Computed values

crystal; symmetry; method; remark; result
Pd₂K₂Ge; Immm; DFT (r2SCAN); -; bulk modulus B 37 GPa
MnY₂Te₇; Cmmm; r2SCAN+rVV10, for the best-conducting or the mean polarisation; above a zero of ε1 at 2.39 eV that is too damped to count; lowest plasmon energy (best-conducting or mean polarization) 16.35 eV
Hf₃Tb₄O₁₂; P-1; DFT (r2SCAN); -; bulk modulus B 178 GPa
MoGaO₄; I4₁md; r2SCAN+U; -; volume per atom 11 Å^3/atom
ordered Hf₀.₅Zr₀.₅; R-3m; r2SCAN+D4; -; "density 9.84 g/cm³; energy above the convex hull of competing phases 103 meV/atom; total DOS at the Fermi energy 1.41 per eV per atom"
CoY₄N₅; Immm; DFT (r2SCAN); -; computed band-gap energy 0.0 eV
Nb₂TaYO₆; Amm2; DFT (r2SCAN); -; computed band-gap energy 1.4 eV
Sn₂Ba₆NBr; R-3; DFT (r2SCAN); -; volume per atom 39 Å^3/atom
Ti₂LuLiO₆; Pnma; DFT (r2SCAN); -; volume per atom 10 Å^3/atom
Mn4Al3Si5; C2; DFT (r2SCAN); -; net magnetization 0.0 μ_B/atom
Be₁₂BC₅; P4/mmm; DFT (r2SCAN); -; phonon-limited resistivity at room temperature along the most conductive direction (r2SCAN, with any spin-orbit correction) 23.94 μΩ·cm
TaZrLaSrO₄N₂; P2₁; DFT (r2SCAN); -; net magnetization 0.0 μ_B/atom